Crystal; Symmetry; Functional; Remark; Directional harmonic mean hole mass ⟨1/mh*⟩⁻¹ [m₀]
Tl2PbBr2I2; C2/m, no. 12; DFT-r2SCAN; doubtful; 1.041
Ba2MgSeO6; Fm-3m, no. 225; DFT-HSE06; doubtful; 1.436